First-principles data

We ran DFT-r2SCAN on Li2LuPd2 (No. 139) and found that its formation energy is -0.53 eV/atom.
We ran DFT-r2SCAN on TlAg3S2 (C2/m) and found that its electronic permittivity is 9.54, its lowest optical vibration at Γ is 8 cm⁻¹ and its highest vibration at Γ, with the longitudinal shift is 276 cm⁻¹.
We ran DFT-r2SCAN on Ta5SnH4 (No. 115) and found that its net magnetic moment is 0.00 μB/atom.
When NaNiAs (No. 129) is calculated with DFT-PBEsol, the density is 4.92 g/cm³ and the states at Fermi level is 0.79 per eV per atom.